DFT results

We ran r2SCAN+U on monoclinic YNiF5 in No. 15 and found that its net spin moment is 0.00 μB per atom.

When monoclinic Ti5Ni2 in No. 15 is calculated with r2SCAN, the net spin moment is 0.00 μB per atom.

When orthorhombic MnNiAs in No. 62 is calculated with r2SCAN, the net spin moment is 1.33 μB per atom.

When trigonal FrW3Cl9 in No. 147 is calculated with r2SCAN+U+rVV10, the net spin moment is 0.00 μB per atom.

When orthorhombic NiF2 in No. 60 is calculated with r2SCAN+U, the net spin moment is 0.00 μB per atom.

When tetragonal La2MgZrO in No. 123 is calculated with r2SCAN, the net spin moment is 0.00 μB per atom.

When tetragonal Ti6NiCu in No. 139 is calculated with r2SCAN, the net spin moment is 0.00 μB per atom.

We ran r2SCAN+U+rVV10 on monoclinic NiCo2O6 in No. 12 and found that its net spin moment is 0.00 μB per atom.

When tetragonal MnFe4Al3 in No. 123 is calculated with r2SCAN, the net spin moment is 0.48 μB per atom.

We ran r2SCAN on tetragonal CrMn2Pt9 in No. 123 and found that its net spin moment is 0.00 μB per atom.

We ran r2SCAN on TiAg4 in I4/m and found that its net spin moment is 0.00 μB per atom.

When orthorhombic CsCuRhF6 in No. 74 is calculated with r2SCAN+U, the net spin moment is 0.00 μB per atom.

When triclinic Mn2Cr13S20 in No. 2 is calculated with r2SCAN, the net spin moment is 0.00 μB per atom.

When hexagonal La3Y2Sn3 in No. 193 is calculated with r2SCAN, the net spin moment is 0.33 μB per atom.

We ran r2SCAN+U on LiWMoO3(PO4)2 in Cm and found that its net spin moment is 0.00 μB per atom.

When orthorhombic Cr2Ni3Pt3 in No. 47 is calculated with r2SCAN, the net spin moment is 0.57 μB per atom.